hydroxylated wurtzite ZnO(0001) surface with 5.6 OH per nm² in bridge sites, Zn atom (in C2H5Zn; bonded to C, and to 2 O of the surface) of reacted ZnEt2 (split into C2H5Zn (on O) and C2H5 (on Zn)), coverage = 0.92/nm2 | r2SCAN+rVV10 (remark: the slab has an unscreened polarization field; other products may be lower) | bond distance R(Zn–C) 1.95 Å | length of the shortest bond from zinc to surface oxygen 1.89 Å | length of the longest bond from zinc to surface oxygen 1.99 Å | height along the surface normal, measured from the adsorbate-free slab's topmost heavy atom 1.8 Å